Calculated properties

* Ti6CuNi in P4/mmm: r2SCAN theoretical Eg 0.00 eV
* Sc3AuIn2 in P4/mmm, Ga substituting for In, 1 in 8: r2SCAN+SOC (remark: doubtful: it includes the strain energy of another functional's geometry) energy of substitution -0.14 eV
* Hf2S10SnTi2, As_S defect (next to 1 Sn and 2 Ti) in a sheet, 1 out of 30: r2SCAN (remark: doubtful) electron work function 6.33 eV
* orthorhombic NbPt2 in Immm, Cr_Nb defect, 1 out of 9: PET-OMat-S (machine-learned potential) energy of substitution 1.36 eV
* rhombohedral InS6Ti3 in R-3, Va_In× defect, cell size N_atoms = 40: LDA density of electronic states g(E) within roughly 0.4 eV on either side of the Fermi level 0.394 states/eV per atom
* Pt3Ag in I4/mmm, Mg substituting for Ag, 1 in 8: HSE06 energy of substitution -2.74 eV
* monoclinic AsP2Sb3Sc6 in C2/m, Va_Sb× defect (site 1 of 2), cell size N_atoms = 36: r2SCAN density of electronic states g(E) within roughly 0.4 eV on either side of the Fermi level 0.304 states/eV per atom
* tetragonal La2PdRh2 (101) surface in P4/mbm, slab thickness = 12.0 Å: PET-MAD-S 1.6 (machine-learned potential) (remark: doubtful: the cells may differ in a second way, such as a distortion that only some of them made, so their differences needn't come from the stated change) surface energy σ 1.02 J/m²